[r²SCAN] β-Si3N4(0001) with 6.0 NH2 and 6.0 NH per nm², then modified (added HCl: 0.7 per nm²), recoil ejection of Cl from the surface, kick along the outward normal to the Cl atom, which has no covalent bonds to the surface and is outermost, 1.50 nm² cell at 0 K (remark: not checked against measurements; it's an ion on the surface but leaves neutral, so this includes moving an electron): energy to remove a neutral Cl atom to infinity without relaxation = 5.46 eV
[r2SCAN+rVV10 on r2SCAN geometries] chlorine-terminated Si0.5Ge0.5 (100) in the 2×1 reconstruction with singly capped dimer atoms, recoil ejection of GeCl from the surface, kick along the outward normal to the group GeCl as a whole, which has 1 Ge-Ge and 2 Ge-Si bonds to the surface and whose Ge lies 2.07 Å below the highest atom, 1.22 nm² cell at 0 K (remark: not checked against measurements): rigid separation energy of neutral GeCl from the surface (no atoms relaxed) = 5.53 eV
[HSE06 on r2SCAN geometries] α-cristobalite SiO2(101) with 2.4 OSiMe3 and 2.4 OH per nm², recoil ejection of CH3 from the surface, kick along the outward normal to the group CH3 as a whole, which has 1 C-Si bond to the surface and whose C lies 1.00 Å below the highest atom, 1.63 nm² cell at 0 K (remark: not checked against measurements): rigid separation energy of neutral CH3 from the surface (no atoms relaxed) = 4.35 eV
[RPBE on r2SCAN geometries] F/Si(100) at a coverage of 10.2 nm⁻² (substrate initially bare with p(2×2) buckled dimers), recoil ejection of SiF2 from the surface, kick along the outward normal to the group SiF2 as a whole, which has 2 Si-Si bonds to the surface and whose Si lies 1.49 Å below the highest atom, 1.18 nm² cell at 0 K (remark: the same calculation in r2SCAN missed its lab check on differences between elements' cohesive energies): rigid separation energy of neutral SiF2 from the surface (no atoms relaxed) = 2.56 eV